Computed values

Task: estimate the MS-PBEl result for a (001)-oriented surface of W₂Cr (Cmcm) (10.9 Å film).
Answer: density of electronic states g(E) within roughly 0.2 eV on either side of the Fermi level 0.752 states/eV per atom

Task: estimate the HSE03 result for a (110)-oriented surface of Zr₅Fe₄Rh (P4/mmm) (8.9 Å film).
Answer: density of electronic states g(E) within roughly 0.2 eV on either side of the Fermi level 0.579 states/eV per atom, electron spin polarization in an energy window around E_F -2.49 % and max. atomic spin moment m_s 2.945 Bohr magnetons

Q: What does GGA-PBEsol give for the (001) surface of IrRh2 (I41/amd) (17.1 Å film)?
A: The density of electronic states g(E) within roughly 0.2 eV on either side of the Fermi level is 1.304 states/eV per atom.

Q: What does AM05 give for a (110)-oriented surface of L21 HfNi₂Ga (8.5 Å film)?
A: The density of electronic states g(E) within roughly 0.2 eV on either side of the Fermi level is 0.606 states/eV per atom.

Task: estimate the DFT-LDA result for TiNbMoZn (P4mm).
Answer: density of electronic states g(E) within roughly 0.2 eV on either side of the Fermi level 0.842 states/eV per atom and mean magnitude of the group velocity on the Fermi surface 2.787 10⁵ m/s

Q: What does N12 give for Ta₂VSi₂ (P4/mbm)?
A: The density of electronic states g(E) within roughly 0.2 eV on either side of the Fermi level is 0.709 states/eV per atom.

Q: What does GGA-PBEsol give for a (111) film of EuPd3 (about 7 Å thick, with La for the outermost Eu)?
A: The density of electronic states g(E) within roughly 0.2 eV on either side of the Fermi level is 1.176 states/eV per atom, the electron spin polarization in an energy window around E_F is 62.57 % and the max. atomic spin moment m_s is 6.429 Bohr magnetons.

Task: estimate the GGA-PBEsol result for a (001)-oriented surface of In₅Sn₂ (C2/m) (14.7 Å film) (remark: doubtful).
Answer: density of electronic states g(E) within roughly 0.2 eV on either side of the Fermi level 0.500 states/eV per atom

Q: What does HSE06 hybrid DFT give for a (100)-oriented film of RuRh₃ (about 8 Å thick, with Co for the outermost Ru)?
A: The density of electronic states g(E) within roughly 0.2 eV on either side of the Fermi level is 0.613 states/eV per atom, the electron spin polarization in an energy window around E_F is -8.49 % and the max. atomic spin moment m_s is 2.559 Bohr magnetons.

Q: What does r2SCAN meta-GGA give for Ni₇Zn₃ (C2/m)?
A: The density of electronic states g(E) within roughly 0.2 eV on either side of the Fermi level is 0.673 states/eV per atom, the electron spin polarization in an energy window around E_F is -48.21 % and the max. atomic spin moment m_s is 0.531 Bohr magnetons.

Task: estimate the GGA-PBEsol result for a (010)-oriented surface of Hf₄NbC₂N₃ (Cm) (9.0 Å film).
Answer: density of electronic states g(E) within roughly 0.2 eV on either side of the Fermi level 0.324 states/eV per atom

Task: estimate the GGA-PBEsol result for a (11-20)-oriented surface of Hf₂VCN₂ (P3m1) (7.9 Å film).
Answer: density of electronic states g(E) within roughly 0.2 eV on either side of the Fermi level 0.403 states/eV per atom

Q: What does HSE12s give for a (11-20)-oriented surface of Fe₅Si (P-3m1) (7.9 Å film)?
A: The density of electronic states g(E) within roughly 0.2 eV on either side of the Fermi level is 0.286 states/eV per atom, the electron spin polarization in an energy window around E_F is -20.33 % and the max. atomic spin moment m_s is 3.187 Bohr magnetons.

Task: estimate the GAM result for a (110)-oriented surface of Y₅Ir₄Ni (P4/mmm) (4.7 Å film) (remark: doubtful).
Answer: density of electronic states g(E) within roughly 0.2 eV on either side of the Fermi level 0.572 states/eV per atom

Q: What does r2SCAN meta-GGA give for a (10-10)-oriented surface of CaIr₂RhAl₄ (R-3m) (3.6 Å film) (remark: doubtful)?
A: The density of electronic states g(E) within roughly 0.2 eV on either side of the Fermi level is 0.414 states/eV per atom.

Task: estimate the HSE06 hybrid DFT result for a (001)-oriented film of NiCu₃ (about 13 Å thick ({10-10} on the underlying hexagonal axes)).
Answer: density of electronic states g(E) within roughly 0.2 eV on either side of the Fermi level 0.272 states/eV per atom

Task: estimate the GGA-PBEsol result for the (001) surface of V3CrMn (Cmcm) (8.1 Å film).
Answer: density of electronic states g(E) within roughly 0.2 eV on either side of the Fermi level 0.927 states/eV per atom

Q: What does SG4 give for MgSn₂As₂ (R-3m)?
A: The density of electronic states g(E) within roughly 0.2 eV on either side of the Fermi level is 0.263 states/eV per atom.

Task: estimate the r2SCAN meta-GGA result for the (010) surface of Pd3Ge (Pnma) (11.6 Å film).
Answer: density of electronic states g(E) within roughly 0.2 eV on either side of the Fermi level 0.444 states/eV per atom

Task: estimate the TM result for LuFeNO (P4/mmm).
Answer: density of electronic states g(E) within roughly 0.2 eV on either side of the Fermi level 0.613 states/eV per atom, mean magnitude of the group velocity on the Fermi surface 2.155 10⁵ m/s, electron spin polarization in an energy window around E_F -76.22 % and max. atomic spin moment m_s 3.460 Bohr magnetons

Q: What does HSE06 hybrid DFT give for a (10-10)-oriented surface of MgLaPd (P-62m) (13.2 Å film)?
A: The density of electronic states g(E) within roughly 0.2 eV on either side of the Fermi level is 0.679 states/eV per atom.

Task: estimate the GGA-PBEsol result for a (001)-oriented film of Au₅Cu₄ (about 7 Å thick, with Li for the outermost Au) (remark: doubtful).
Answer: density of electronic states g(E) within roughly 0.2 eV on either side of the Fermi level 0.297 states/eV per atom

Task: estimate the r2SCAN+rVV10 result for Mn2AlO6 (P-31m).
Answer: density of electronic states g(E) within roughly 0.2 eV on either side of the Fermi level 0.534 states/eV per atom, electron spin polarization in an energy window around E_F 99.95 % and max. atomic spin moment m_s 2.444 Bohr magnetons

Task: estimate the GGA-PBEsol result for MnPd3Al4 (P4/mmm).
Answer: density of electronic states g(E) within roughly 0.2 eV on either side of the Fermi level 0.485 states/eV per atom, electron spin polarization in an energy window around E_F -37.74 %, G_VRH 64.21 GPa, Hill-averaged Young's modulus 170.6 GPa, single-crystal elastic constant C11 221.9 GPa and single-crystal elastic constant C12 146.5 GPa